{"compound": "Ti₂FePdSb₂", "space_group": "I4̄2d", "system": "at p = 10 GPa", "method": "HSE06", "unit-cell edge length a [Å]": 5.892, "c [Å]": 11.63, "crystal density [g/cc]": 8.252, "nearest-neighbor distance averaged over all atoms [Å]": 2.503, "shortest Sb–neighbor distance in the first coordination shell [Å]": 2.496, "d_max from Sb to its first coordination shell [Å]": 3.129}